Computed values

Formula	Space group	Case	Method	Remark	Result
a-In-Ga-O (cation ratio In:Ga = 1:2)	-	Ga atom (bonded to 5 O; 3.24 Å from the defect) at an O vacancy holding two H (charge 0; as two H on metals; the missing O was bonded to 1 In and 2 Ga; nearest metals Ga at 1.9 Å, In at 2.4 Å, In at 3.1 Å, Ga at 3.3 Å and Ga at 3.4 Å)	HSE06 on r²SCAN geometries	such values missed their lab check; a learned potential made the glass; includes a lasting rearrangement of the glass	⁷¹Ga quadrupole coupling constant (C_Q) -10.4 MHz
wurtzite GaN with Zn on 8.33% of the cation sites and Ti on 8.33% of the cation sites	-	stress-free, one quasi-random Ga40Zn4Ti4N48 cell, single domain	HSE06	not checked against measurements	e33 0.85 C m⁻²; e31 -0.38 C m⁻²; e15 -0.23 C m⁻²; e31,f -0.63 C m⁻²
abstraction reaction WCl₅ + H → WCl₄ + HCl in the gas phase	-	-	ωB97X-D3(BJ)	-	d(W-Cl) for the reacting bond of reactant 1 2.30 Å; W-Cl Mayer BO (reacting bond, reactant 1) 1.10; Hirshfeld charge of W in the first reactant 0.51 e
SiH3(NMe2) adsorbed on chlorinated rutile TiO2(110), with 2.6 terminal Cl and 2.6 bridging Cl per nm²	-	coverage 0.87 per nm², intact	ωB97M-V//r²SCAN+rVV10	not checked against measurements; depends on the slab's thickness; at best metastable, as a reacted form is lower in r2SCAN+rVV10	energy of adsorption, negative when adsorption is favorable -1.00 eV
amorphous SiO₂ surface with an OH density of 4.1 nm⁻²	-	tricarbonyl(2,3-dimethylbutadiene)ruthenium adsorbed on a full inhibitor layer of (dimethylamino)trimethylsilane (bound by SiMe3(NMe2) + H* → SiC3H9* + C2H7N; 2.8 per nm²), less one molecule per cell,, 1.45 nm² supercell, gas pressure 10 Pa	transition-state theory on HSE06-D3(BJ)//r²SCAN+rVV10	not checked against measurements; one patch of a glass that a learned potential made; the slab has a lower form; with estimated vibrations	log₁₀ of the equilibrium fractional surface coverage of the undissociated molecule at 250 °C, reactions excluded -8.6
isolated La⁰–Au⁰ atom pair	-	lowest state found, impact parameter b = 0, vs. E_cm	scalar-relativistic MP2	not checked against measurements	r_min at 1000 eV 0.780 Å; r_min at 3000 eV 0.575 Å
In-Ga-Zn oxide (amorphous, 10:1:1 metal atomic ratio)	-	O atom (neighbours In at 2.16 Å (which has 5 O), In at 2.16 Å (6 O), In at 2.19 Å (5 O), In at 2.29 Å (5 O)), pristine, quenched model 3	r²SCAN ΔSCF	not checked against measurements; a learned potential made the glass	oxygen 1s core-level binding energy minus its mean value in the film without defects -0.04 eV
aqueous oxidation of the Si-Si bond of SiH-Si under the dimer of a nine-atom cage cut from Si(100) and capped with H (a cluster model of silicon) by HO2⁻	-	3 additional explicit water molecules, 1 M etchant, stepwise oxidation, alternative to the lowest pathway found	LC-ωPBE-D3(BJ)/SMD//B3LYP-D4	this method missed its lab check	maximum Gibbs energy rise from the reactants or any minimum to a later transition state at 25 °C 70.4 kJ/mol
the gas-phase dissociative electron attachment e⁻ + CF2CFCF2 → CF2CFCF⁻ + F	-	parent molecule: pentafluoroallyl radical	CCSD(T)//ωB97X-D3(BJ)	not checked against measurements	0 K thermochemical threshold energy 2.74 eV
the gas-phase dissociation AgCl(N2) → Ag(N2) + Cl	-	-	ωB97M-V//ωB97X-D3(BJ)	not checked against measurements; a ligand is only loosely held, with no true bond	ΔE_diss(0 K) 3.77 eV
sinoite (N₂OSi₂)	-	oxygen vacancy defect (VO), charge -1, spin 1/2, about C1 symmetry, nucleus: Si with 3 N at 1.79 to 1.84 Å and 1 Si at 2.38 Å, with the most spin	PBEsol on HSE06 geometries	the isotropic part lacks core polarization	isotropic part of the ²⁹Si hyperfine tensor 2.59 MHz; axial spin-dipolar term b of the ²⁹Si A-tensor (A∥ = a_iso + 2b) -19.1 MHz
bare GaN(10-10)	-	etch step *NH2 + *NH → *N + NH3(g) (NH3 forming from NH2 and a neighbouring NH; once the site has reacted with 3 HCl), 0.99 nm² cell	rev-vdW-DF2//r²SCAN+rVV10	not checked against measurements; the initial surface may have a lower form	activation energy 3.01 eV; backward barrier from the surface-bound products 0.57 eV
Si0.5Ge0.5(100)-(2×1), with one H on each dimer atom	-	etch step (*Si)2(*SiH)GeF + HF(g) + H2O(g) → (*Si)2GeF2 + *SiH2 + H2O(g) (HF breaking the Ge-Si dimer bond, with H2O as the proton's relay), at a site where one Ge atom starts bonded to F at 1.76, Si at 2.40, Si at 2.41, Si at 2.45 Å, 1.22 nm² cell	r²SCAN+rVV10	not checked against measurements; one random arrangement of the alloy	co-adsorption energy of both molecules before reaction (negative if bound) -0.99 eV; reaction energy from the separated reactants to the separated products -0.77 eV; E(adsorbed products) − E(separated reactants) -1.09 eV; ΔE_des of the gaseous product 0.32 eV
porous organosilicate glass (SiCOH) with two methyl groups to three Si (modelled as Si27C18O45H54)	-	one triplet O2 molecule, at one cell's lowest site, centred 2.9 Å from the nearest atom of the undisturbed glass, closest contact O to H 2.65 Å	r²SCAN on r²SCAN+rVV10 geometries	not checked against measurements; the glass is a bond-switching model; the search can miss sites where the gas takes an electron or reacts	solution energy (relative to the free gas, negative if bound) -0.07 eV
single platinum solute atom on a substitutional site 1.8 Å below the (100) surface of iridium	-	-	RPBE on rescaled rev-vdW-DF2 geometries	the same calculation in rev-vdW-DF2 missed its lab check on pure metals; the real surface reconstructs, unlike this one	substitution energy E_sub (Pt on the Ir site, elemental solid reference states) 0.35 eV; E_segr from a like site at 3.8 Å depth to this site (negative if exothermic) 0.17 eV
HfN	Fm3̄m	vacancy-assisted tantalum migration, at a Hf lattice site with a paired Hf vacancy, rich limits bounded by the pure elements or by spontaneously forming vacancies, no competing compounds included	r2SCAN	this method missed its lab check; diffusion in real samples may be far faster	activation energy of diffusion with equilibrium vacancies, Hf-rich 5.39 eV; activation energy of diffusion with equilibrium vacancies, N-rich 4.51 eV